First-principles data

transition-state theory on rev-vdW-DF2//r2SCAN+rVV10 gives the reaction O-H* + MoF6 → O-MoF5* + HF on monoclinic HfO2(001) after amination to coverages of 3.8 nm⁻² bridging NH2 and 3.8 nm⁻² bridging OH (1.06 nm² cell, gas at 10 Pa) (remark: not checked against measurements; the slab has a lower form) an Ea,des of the gaseous product at 250 °C (Arrhenius) of 0.55 eV and a log10 of the rate coefficient for desorption of the gaseous product in s⁻¹ at 250 °C of 11.1.

r2SCAN+rVV10 predicts that the reaction Y(MeCp)3 → C18H20Y* + H* (by C-H scission, on the surface's metal atoms; Y(MeCp)3 = tris(methylcyclopentadienyl)yttrium) at a full inhibitor layer of aniline (bound by aniline → C6H6N* + ½ H2; 4.5 per nm²) on pristine (100) surface of TiN (1.78 nm² cell) (remark: not checked against measurements; a higher saddle may lie on the way; from a constrained structure, not a true saddle) has an ETS relative to the separated reactants of 2.71 eV, an activation barrier from the adsorbed state of 3.26 eV and an inhibitor-induced shift in transition-state energy (inhibited minus uninhibited surface, each at its best site) of 2.77 eV.

rev-vdW-DF2//r2SCAN+rVV10 predicts that the reaction C2H3O2* + HCl → AcOH + Cl* at a full inhibitor layer of acetic acid (bound by AcOH + OH* → C2H3O2* + H2O; 0.7 per nm²) on SiOCH, modeled as methylated amorphous SiO2 with 2.8 Si-CH3 and 1.4 OH per nm² (1.45 nm² cell) (remark: r2SCAN+rVV10 missed its lab check on layers' densities and losses; a higher saddle may lie on the way; one patch of a glass that a learned potential made; the saddle covers only part of the step; the slab may have a lower form) has an activation barrier from the adsorbed state of 0.64 eV and an ETS relative to the separated reactants of 0.29 eV.

transition-state theory on rev-vdW-DF2//r2SCAN+rVV10 gives the reaction SiH2I2 → SiH2I* + I* at a full inhibitor layer of aniline (bound by aniline → C6H6N* + ½ H2; 2.7 per nm²), less one molecule per cell, on bare W(110) slab (1.48 nm² cell, gas at 10 Pa) (remark: not checked against measurements; an upper limit; with estimated vibrations) a log10 of the reaction probability at 400 °C of 0.0.

r2SCAN+rVV10 predicts that HfCl4 adsorbed on a full inhibitor layer of CF3C2H4SH (bound by CF3C2H4SH → C3H4SF3* + ½ H2; 5.7 per nm²) on bare Ru(0001) slab (1.57 nm² cell) has a nearest-neighbor distance from the molecule's Cl to inhibitor F of 3.25 Å, a Δz of the precursor's Hf from the undisturbed layer's top heavy atom, positive above it of 3.0 Å and a total Bader charge of the adsorbed molecule of 0.03 e.

r2SCAN+rVV10 gives the reaction Ru(tmm)(CO)3 → Ru(tmm)(CO)2* + CO* (Ru(tmm)(CO)3 = tricarbonyl(trimethylenemethane)ruthenium) at a full inhibitor layer of butyltrihydroxysilane (bound by Si(nBu)(OH)3 → SiC4H11O3* + ½ H2; 5.4 per nm²) on bare Cu(111) slab (1.48 nm² cell) (remark: not checked against measurements; a surface atom is drawn up, over an unknown barrier; from a constrained structure, not a true saddle; its electronic state is in doubt; the reference layer relaxed to a lower form) an ETS relative to the separated reactants of 3.43 eV, an activation barrier from the adsorbed state of 3.80 eV and an inhibitor-induced shift in transition-state energy (inhibited minus uninhibited surface, each at its best site) of 4.06 eV.

HSE06-D3(BJ)//r2SCAN+rVV10 predicts that tricarbonyl(trimethylenemethane)ruthenium adsorbed on a full inhibitor layer of octylphosphonic acid (bound by OctPO3H2 + NH2* → PC8H18O3* + NH3; 4.3 per nm²), less one molecule per cell, on a-Si3N4 surface bearing 4.3 NH2 groups and 4.3 NH groups per nm² (1.16 nm² cell) (remark: not checked against measurements; energies may be too low, as the slab itself rearranged; one patch of a glass that a learned potential made; the reference layer relaxed to a lower form; the slab has a lower form) has a molecular E_ads, negative for exothermic adsorption of -0.67 eV.

rev-vdW-DF2//r2SCAN+rVV10 predicts that the reaction C4H10O3P* + H2O → BuPO3H2 + OH* at a full inhibitor layer of butylphosphonic acid (bound by BuPO3H2 + OH* → PC4H10O3* + H2O; 1.4 per nm²) on amorphous WO3 with 4.1 OH per nm² (a model of tungsten's native oxide) (1.46 nm² cell) (remark: r2SCAN+rVV10 missed its lab check on layers' densities and losses; an approximate top, which may be no true saddle; an unconfirmed saddle; one patch of a glass that a learned potential made) has an activation barrier from the adsorbed state of 1.85 eV and an ETS relative to the separated reactants of 1.26 eV.